Computed values

Compound  Symmetry  System  Theory  Electronic density of states near the Fermi level (within about 0.2 eV) [states/eV per atom]
SnZrHf(001) surface  P4/nmm  slab thickness = 7.9 Å  DFT (r2SCAN)  0.627
TaHfSe2Te2  P2/m  -  optB88-vdW  0.446